First-principles data

We ran vdW-DF2 on imidazole adsorbed on W(110), with half a layer of O in threefold hollows (2×1) (molecularly adsorbed at 0.88 per nm²) (remark: not checked against measurements; at best metastable, as a reacted form is lower in r2SCAN+rVV10) and found that its energy of adsorption, negative when adsorption is favorable is -1.05 eV.
We ran r2SCAN+rVV10 on an isolated slab with 4 metal-atom layers built from bulk P21/c Hf0.5Zr0.5O2 in the (001) orientation (alternately stacked Hf and Zr planes, 2 F replacing one O at a coverage of 2 substitution(s) per 27 Å² cell on each face) (remark: not checked against measurements; the k-mesh can miss a band edge) and found that its electron affinity χ referenced to the bulk CBM on the side with the higher vacuum level is 5.16 eV and its electron affinity from the bulk CBM at the surface with the lower vacuum level is 5.11 eV.